Computed values

bulk ScF3 (Pm-3m), etch reaction ScF3(s) + CH3COOH(g) → ScF2(CH3COO)(g) + HF(g)
functional: rev-vdW-DF2//r²SCAN+rVV10
remark: only r2SCAN+rVV10 has a lab check's verdict
overall reaction energy per removed atom: 2.86 eV